Task: estimate the SCAN result for diyttrium carbide electride [#166] (-1.5% biaxial strain in the (10-10) plane).
Answer: DOS near E_F (about ±0.2 eV) 0.766 states/eV per atom and mean Fermi velocity ⟨v_F⟩ 2.241 10⁵ m/s